SnNbTi2 (Cmcm, No. 63); r2SCAN; bulk modulus K 137 GPa
As2Se (P-3m1, No. 164); r²SCAN+rVV10; bulk modulus K 40 GPa
SnTe2 (Pbca); r²SCAN+rVV10; bulk modulus K 32 GPa
Al2GaAg2 (R-3m, No. 166); r2SCAN; bulk modulus K 93 GPa